Compound & Symmetry & System & Method & Lowest optical phonon at the zone centre (negative if imaginary) [cm⁻¹] \\
\hline
Sc3Pt2Al & Immm & -1% biaxial strain in the (001) plane & MACE-MPA-0 (machine-learned potential) & 55.41 \\
SrGeF & R$\bar{3}$m & - & GGA-PBEsol & 89.46 \\